Simulation summary

tetragonal Ru₂Sr₃O₇, -3.6% [001] uniaxial strain
functional: DFT (PBEsol)
mean density of states in a window of roughly ±0.4 eV centred on EF: 0.428 states/eV per atom
spin polarisation of the electronic states near the Fermi level: -13.40 %
maximum local spin moment: 1.248 μB
strain-induced change in total energy: 11.35 meV per atom
stress along the uniaxial loading direction (positive for tension): -8.979 GPa